First-principles data

Q: What does r2SCAN give for Co4HfZrSi4 in Cmmm?
A: The density of electronic states g(E) within roughly 0.4 eV on either side of the Fermi level is 0.476 states/eV per atom.

Task: estimate the MACE-MPA-0 (machine-learned potential) result for ordered GeTe0.25S0.75 in Pm-3m (remark: doubtful: the cell and its end members may not have kept one structure).
Answer: energy of mixing ΔE_mix (reference states: GeS and GeTe, both in space group Fm-3m) 57.85 meV atom⁻¹

Task: estimate the PBEsol result for a sheet of 3R-MoS2 in R3m (1 layer).
Answer: EA 4.32 eV
In the lab, MoS2 (P63/mmc) shows an electron affinity of 4 eV.

Q: What does PBEsol give for Al3GaP4 in P-43m?
A: The atomic volume is 20.4 Å³ per atom.

Task: estimate the PET-OMat-S (machine-learned potential) result for the (100) surface plane of VPtNi in Imm2 (5.3 Å thick film).
Answer: specific surface energy 2.36 J m-2

Q: What does PBEsol give for Ru4Cu3Ag in R-3m?
A: The formation energy is 0.39 eV/atom.

Task: estimate the PBE result for neutral H_i in TiHfCN in R3m (28-atom supercell).
Answer: density of electronic states g(E) within roughly 0.4 eV on either side of the Fermi level 0.295 states/eV per atom

Q: What does r2SCAN give for the (100) surface plane of Hf2Al3 in Fdd2 (4.7 Å thick film)?
A: The specific surface energy is 1.89 J m-2.

Q: What does PBE give for the (110) surface plane of MoCoSi in F-43m (9.8 Å thick film)?
A: The E_vac − EF is 4.67 eV.

Q: What does LDA give for ordered Ba0.25Sr1.75ZnS3 in Pm (remark: doubtful: it includes the strain energy of another functional's geometry)?
A: The energy of mixing ΔE_mix (reference states: Sr2ZnS3 and Ba2ZnS3, both in space group Pnma) is 0.780 meV atom⁻¹.

Task: estimate the LAK result for Fe3Co5 in Amm2.
Answer: calculated energy band gap 0.00 eV

Task: estimate the PBEsol result for neutral V_Si (site 1 of 3) in TaSi3C4 in Cm (24-atom cell, μi = μi(pure element)).
Answer: E_f 2.10 eV